Formula	Space group	System	Method	Remark	Result
α-aluminium oxide	-	interstitial silver atom, charge 0, spin 1/2, about C3 symmetry, nucleus: O with 4 Al at 1.80 to 2.00 Å, 4.42 Å from the atom with the most spin, mean of 3 alike	r2SCAN on HSE06 geometries	this charge is never the stable one	quadrupole coupling eQVzz/h of ¹⁷O -2.25 MHz; net spin on the atom (in its Voronoi cell) 0.005 electrons
Zn-on-Al substitutional defect near the amorphous Al2O3/amorphous InGaZnO4 heterointerface	-	0.9 Å into the amorphous Al2O3 from interface 1, at a site bonded to 4 O	r2SCAN	one site in one model; shallow levels aren't counted; includes a wider rearrangement of the stack	stable charge with the Fermi level at the VBM of amorphous InGaZnO4 1 e; stable charge with the Fermi level at the CBM of amorphous InGaZnO4 -1 e
amorphous oxide of In and Zn in the atomic ratio 1:5	-	In atom (bonded to 5 O; to 6 O without the defect; 2.56 Å from the defect) at an O vacancy (charge +2; the missing O was bonded to 1 In and 3 Zn; nearest metals Zn at 2.0 Å, Zn at 2.2 Å, Zn at 2.5 Å, In at 2.6 Å and In at 3.3 Å)	r2SCAN	not checked against measurements; a learned potential made the glass; without the cell's charged background, about 0.2 eV higher per unit of positive charge; with the core hole its sign may differ	initial-state In 1s binding-energy shift (relative to its element's mean in the defect-free film) 0.26 eV; initial-state In 1s binding-energy shift (relative to the same atom without the defect) 0.49 eV
amorphous In-Ga-Zn oxide (In:Ga:Zn = 2:1:3)	-	O atom (bonded to 1 In and 2 Ga; 2.88 Å from the defect) at an O vacancy holding one H (charge +1; as H on metal; the missing O was bonded to 1 Ga and 3 Zn; nearest metals Zn at 1.8 Å, Zn at 2.0 Å, Zn at 2.3 Å, Ga at 2.9 Å and Zn at 3.4 Å)	LAK on r2SCAN geometries	such values missed their lab check; a learned potential made the glass	quadrupole coupling C_Q of ¹⁷O 5.13 MHz
polar o-ZrO2 co-doped on the cation sublattice with Ge (6.25%) and Ti (6.25%)	-	stress-free, one quasi-random Zr28Ge2Ti2O64 cell, uniform polarization reversal with the polar and spacer layers swapping roles	r2SCAN+rVV10	not checked against measurements; the polar phase is strongly distorted	switching barrier 3.0 meV per formula unit; energy of the reversed state relative to the start, with the dopants left in place -2.6 meV per formula unit; spontaneous polarization (half the charge switched along c) 32.9 μC/cm²
amorphous In-Ga-Zn-O (In:Ga:Zn = 1:4:1)	-	O atom (bonded to 1 In, 1 Ga and 1 Zn; 2.81 Å from the defect) at interstitial H (charge +1; as a hydroxyl; nearest metals Ga at 2.4 Å, Ga at 2.6 Å, In at 2.6 Å, Zn at 2.8 Å and In at 3.3 Å)	r2SCAN	not checked against measurements; a learned potential made the glass; includes a lasting rearrangement of the glass; without the cell's charged background, about 0.2 eV higher per unit of positive charge; with the core hole its sign may differ	initial-state O 1s binding-energy shift (relative to its element's mean in the defect-free film) -0.55 eV; initial-state O 1s binding-energy shift (relative to the same atom without the defect) -0.02 eV
4H-SiC	P63mc	P on C's site next to P on Si's site, 4H polytype, charge +1, spin 1/2, on the hexagonal site of C and the quasi-cubic site of Si, about Cs symmetry, nucleus: P with 3 C at 1.79 to 1.80 Å and 1 P at 2.20 Å, part of the defect and with the most spin	HSE06	this charge is never the stable one	net spin on the atom (in its Voronoi cell) 0.267 electrons; net s spin on the atom (in its PAW sphere) 0.008 electrons; net p spin on the atom (in its PAW sphere) 0.123 electrons; net d spin on the atom (in its PAW sphere) 0.036 electrons
gaseous BCl2(NiPr2)	-	name: dichloro(diisopropylamino)borane	ωB97M-V without VV10//ωB97X-D3(BJ)	-	dipole moment 3.32 D
zinc-blende SiGe	-	complex formed by a boron substitutional on germanium and an interstitial fluorine atom, an ordered alloy, charge -1, spin 1/2, about Cs symmetry, nucleus: Ge with 1 F at 2.24 Å and 3 Si at 2.35 to 2.36 Å, with the most spin	r2SCAN on HSE06 geometries	this charge is never the stable one; probably depends on the cell's size; the isotropic part lacks core polarization	isotropic ⁷³Ge hyperfine coupling a -61.9 MHz; axial ⁷³Ge hyperfine coupling b (A∥ = a + 2b) -16.1 MHz
gallium(III) antimonide	F-43m	Zn_Ga substitutional defect at a 30° Shockley partial with Ga core, Burgers vector 1/6⟨112⟩, line along ⟨110⟩, glide plane (111), core structure: glide set, with its core atoms paired along the line, one defect per 17.3 Å of line	r2SCAN	-	distance from Zn to its nearest atom (in the bulk, charge -1) 2.62 Å; Löwdin charge of Zn (in the bulk, charge -1) 1.17 e
BF3 adsorbed on bare AlN(10-10)	-	coverage 1.08 per nm², intact	ωB97M-V//r2SCAN+rVV10	not checked against measurements; at best metastable, as a reacted form is lower in r2SCAN+rVV10; a bond of the surface opens	adsorption energy (negative if bound) -0.51 eV
the aqueous cleavage of the Si-Si bond of SiH-Si at a corner of a ten-atom cage cut from silicon and capped with H, as on a (111) face (a cluster model of silicon) by acid hydrolysis with H3O⁺	-	3 further explicit waters, etchant at 1 mol/L, direct path with no adduct	LC-ωPBE-D3(BJ)/SMD//B3LYP-D4	this method missed its lab check; probably too high, as the hydronium must stay beside the bond	Gibbs energy of the reactant complex relative to the separated reactants (25 °C) 30.6 kJ/mol; Gibbs energy of the transition state relative to the separated reactants (Si-O forms, Si-Si breaks and H transfer, 25 °C) 205.1 kJ/mol; Gibbs energy of the product complex relative to the separated reactants (25 °C) 15.5 kJ/mol
H_i in a-InGaZnO4 (quench rate 3 K/ps)	-	168-atom sample no. 6, Fermi level at the conduction band minimum, against ½H2	HISS	a learned potential made the glass; the activation energy is too high, to judge by measurements	lowest formation energy plus long-range migration barrier (charge +1) 0.46 eV
Ge(111):H (1 H per top Ge)	-	etch step (*Ge)GeH2F + HF(g) + H2O(g) → *GeH + GeH2F2(g) + H2O(g) (HF breaking the last Ge-Ge back bond, with H2O as the proton's relay), 1.25 nm² cell	HSE06-D3(BJ)//r2SCAN+rVV10 with a ωB97M-V cluster correction	r2SCAN+rVV10 missed its lab check on barriers; a higher saddle may lie on the way; the saddle covers only part of the step	activation barrier (from the adsorbed state) 1.57 eV; transition-state energy (relative to the separated reactants) 0.70 eV; reverse barrier (from the adsorbed products) 1.26 eV
amorphous oxide of In and Ga in the atomic ratio 3:1	-	11 O atoms (those within 4 Å of the defect) at interstitial H (charge -1; as H on metal; nearest metals In at 1.8 Å, In at 1.9 Å, In at 2.9 Å, In at 3.2 Å and In at 3.3 Å)	r2SCAN	not checked against measurements; a learned potential made the glass; usually not the lowest form at this charge; without the cell's charged background, about 0.2 eV higher per unit of positive charge	mean initial-state O 1s binding-energy shift (relative to the same atoms without the defect) -0.10 eV
reaction Ni(dmap)2* → Ni(CH3N(CH3)CH2C(CH3)O)(dmap)* + H* on Ni/Si-terminated NiSi(111) precovered with 2.6 H per nm²	-	1.54 nm² cell, dmap: 1-dimethylamino-2-propoxide	harmonic transition-state theory on r2SCAN+rVV10//rev-vdW-DF2	the same calculation in rev-vdW-DF2 missed its lab check on clean surfaces' barriers; the layer rearranges into a higher form than its reference, and a lower one may exist; may be too fast, as any rise to the separated fragments isn't counted	log10 of the forward rate constant in s⁻¹ (200 °C) -5.4; log10 of the forward rate constant in s⁻¹ (300 °C) -2.2; log10 of the forward rate constant in s⁻¹ (400 °C) 0.1; log10 of the reaction probability per collision from the gas (300 °C, if the layer doesn't block it) 0.0
alpha-cristobalite SiO2 (101) surface, single silanol coverage 4.9 /nm²	-	reaction O-Cu(acac)* + H2 → O-CuH* + Hacac (co-reactant's ligand exchange; following O-H* + Cu(acac)2 → O-Cu(acac)* + Hacac; the grafted Cu is bonded to one O of the surface), 1.63 nm² cell	transition-state theory on RPBE//r2SCAN+rVV10	r2SCAN+rVV10 missed its lab check on barriers	log10 of the rate of crossing the barrier in s⁻¹ (from the gas at 1 Torr, per free site, 100 °C) -17.2; log10 of the rate of crossing the barrier in s⁻¹ (from the gas at 1 Torr, per free site, 200 °C) -12.9; log10 of the rate of crossing the barrier in s⁻¹ (from the gas at 1 Torr, per free site, 300 °C) -10.0; log10 of the rate of crossing the barrier in s⁻¹ (from the gas at 1 Torr, per free site, 400 °C) -8.1
C	Fd-3m	O on C's site next to S on C's site, in its lowest form at each charge	HSE06	-	change in formation energy at a hydrostatic volume change of -1.5% (charge +1, Fermi level at the valence band top) 501 meV; change in formation energy at a hydrostatic volume change of +1.5% (charge +1, Fermi level at the valence band top) -492 meV; change in formation energy at -2% biaxial strain in the (001) plane in the most favourable orientation (charge +1, Fermi level at the valence band top) 882 meV; change in formation energy at +2% biaxial strain in the (001) plane in the most favourable orientation (charge +1, Fermi level at the valence band top) -1120 meV; change in formation energy at -1% strain under uniaxial stress along [110] in the most favourable orientation (charge +1, Fermi level at the valence band top) 171 meV; change in formation energy at +1% strain under uniaxial stress along [110] in the most favourable orientation (charge +1, Fermi level at the valence band top) -309 meV
MoSSe homobilayer with atomic sequence Se-Mo-S-S-Mo-Se from the bottom, on the sliding pathway from AbA BcB to AbA CaC	-	at -4% biaxial strain, sites lettered from the bottom, anions in capitals	r2SCAN+rVV10	this method missed its lab check	width of a shear domain wall (Frenkel-Kontorova model) 4.63 nm
amorphous oxide of In and Ga in the atomic ratio 1:5	-	O atom (of those within 4 Å) whose 1s level changes most at an O vacancy holding one H (charge +1)	r2SCAN	such values missed their lab check; a learned potential made the glass; some sites aren't minima in HSE06; some sites include a lasting rearrangement of the glass	size of the quadrupole coupling C_Q of ¹⁷O (mean over 24 sites) 5.27 MHz; size of the quadrupole coupling C_Q of ¹⁷O (lowest of 24 sites) 1.78 MHz; size of the quadrupole coupling C_Q of ¹⁷O (highest of 24 sites) 6.83 MHz; scatter (1σ) of the size of the quadrupole coupling C_Q of ¹⁷O (over 24 sites) 1.28 MHz; size of the quadrupole coupling C_Q of ¹⁷O (mean over the 11 sites where it's bonded to 3 Ga) 5.48 MHz; size of the quadrupole coupling C_Q of ¹⁷O (mean over the 10 sites where it's bonded to 1 In and 2 Ga) 5.77 MHz
pristine TiN(100) after an uptake of 8.4 F atoms nm⁻²	-	recoil ejection of TiF from the surface, kick along the outward normal to the group TiF as a whole, which has 5 Ti-N bonds to the surface and whose Ti lies 1.77 Å below the highest atom, 0.71 nm² cell at 0 K, one trajectory after a recoil of 10.97 eV	r2SCAN molecular dynamics	-	kinetic energy of the TiF along the normal (at 85.65 fs) 3.44 eV; kinetic energy of the TiF along the normal (at 102.09 fs) 2.61 eV; kinetic energy of the TiF along the normal (at 121.74 fs) 1.86 eV; kinetic energy of the TiF along the normal (at 144.2 fs) 1.54 eV; kinetic energy of the TiF along the normal (at 169.46 fs) 1.31 eV
Si–C bond cleavage in SiF3-CH2Si(OH)3 (SiC or SiCO cluster model) via acid hydrolysis with H3O⁺ in water	-	3 further explicit waters, etchant at 1 mol/L, associative path	r2SCAN-D4/SMD//B3LYP-D4	this method missed its lab check; probably too high, as the hydronium must stay beside the bond	Gibbs energy barrier at 25 °C (largest rise from the reactants or any minimum reached first) 163.6 kJ/mol; log10 of the Eyring rate per bond in s⁻¹ (25 °C, 1 mol/L of etchant) -15.9
zinc-blende indium(III) phosphide	-	complex formed by a selenium substitutional on phosphorus and the indium vacancy, charge -1, spin 1/2, about Cs symmetry, nucleus: P with 3 In at 2.51 to 2.53 Å, 4.02 Å from the atom with the most spin, mean of 2 alike	DD-PBE0 on HSE06 geometries	the isotropic part lacks core polarization	isotropic ³¹P hyperfine coupling a 59.6 MHz; axial ³¹P hyperfine coupling b (A∥ = a + 2b) 9.07 MHz
A-lanthanum(III) oxide	-	complex formed by a silicon substitutional on lanthanum and an oxygen interstitial, charge +2, spin 1/2, about Cs symmetry, nucleus: La with 7 O at 2.33 to 2.69 Å, 3.55 Å from the atom with the most spin	r2SCAN on HSE06 geometries	-	net spin on the atom (in its Voronoi cell) 0.007 electrons